DFT results

We ran r²SCAN on α-Bi2O3 [P21/c] (+1.6% biaxial strain in the (001) plane, other dimensions held) and found that its strain energy is 3.192 meV atom⁻¹ and its mean biaxial stress (tension positive) is 1.797 GPa.
When Co2Si [Fm-3m] (-1% biaxial strain in the (001) plane) is calculated with PET-OMat-S (machine-learned potential), the min. optical phonon freq. at Γ (imag. as negative) is 232.6 cm⁻¹.
When Zn7S3Te4 [Imm2] is calculated with HSE, the heat of formation is -0.7 eV/atom.
When Ca2MnSeO6 [I4/m] is calculated with r²SCAN (remark: not the ground state), the density is 4.643 g cm⁻³, the average nearest-neighbor distance ⟨d_NN⟩ is 2.018 Å, the a is 5.340 Å, the lattice parameter c is 7.778 Å and the mean separation ⟨d⟩ between calcium and its 12 closest neighbors is 2.710 Å.